Computed values

formula, space group, method, result
Ga3Al4Si3As6, R3m, "PBEsol, Reuss's bound at 300 K", Reuss bulk modulus at 300 K by PBEsol 71.2 GPa
Ag1 Cr1 O4 Rb1, "P3̄m1, trigonal", r²SCAN+rVV10, volume 15.1 Å³/atom